Calculations on MnO(OH)2 (space group Cc, no. 9) with r2SCAN+U yield a magnetic moment of 0.0 μB/atom.
With r2SCAN+rVV10, we obtain for CaBr2 (space group I41/amd) a magnetic moment of 0.0 μB/atom.